{"formula": "hexagonal KHg₃", "sg": "P6₃/mmc, no. 194", "xc": "DFT-r2SCAN", "magnetic moment [μ_B/atom]": 0.00}
{"formula": "LiNbO3-type PbZnO₃", "sg": "R3c, no. 161", "xc": "DFT-r2SCAN", "theoretical E_g^dir [eV]": 0.23}
{"formula": "Mn3Ga4Si3N10", "sg": "P1", "xc": "DFT-r2SCAN", "volume [Å^3/atom]": 11.0}
{"formula": "cubic NaTl₂ScF₆", "sg": "Fm-3m, no. 225", "xc": "DFT-r2SCAN", "theoretical band gap [eV]": 4.98}
{"formula": "rhombohedral LaFeTh₂O₆", "sg": "R-3m, no. 166", "xc": "r2SCAN+U", "maximum local moment m_max [μ_B]": 2.92, "spontaneous magnetization [T]": 0.00, "E(lowest non-FM order) − E(FM) [meV per magnetic atom]": -216}
{"formula": "trigonal CaAlSiH", "sg": "P3m1, no. 156", "xc": "diffusion Monte Carlo on cohesion (with LDA's fixed nodes, against r2SCAN+rVV10)", "diffusion Monte Carlo correction to the cohesive energy [eV atom⁻¹]": -0.30}
{"formula": "orthorhombic cesium europium bromide", "sg": "Pnma, no. 62", "xc": "r2SCAN+rVV10", "shear modulus of elasticity [GPa]": 8, "Young's modulus [GPa]": 20}
{"formula": "TaNb2Br7", "sg": "I4/mmm", "case": "no spin", "xc": "r2SCAN+D4", "volume [Å^3/atom]": 28.9}